We ran r²SCAN on a neutral Pd vacancy in YPdGe (space group Imm2) (site 4d at 0 0.23 0.72, Pd-rich) and found that its unrelaxed formation energy is 2.12 eV and its change of net moment is 0.0 μB.
When the (110) surface of Co3CdN (space group Pm-3m) (ending in 2 Co over CoCdN and, on the other side, ending in CoCdN over 2 Co) is calculated with r²SCAN, the mean surface energy is 1.84 J/m² and the mean tensile surface stress averaged over directions is 0.8 N/m.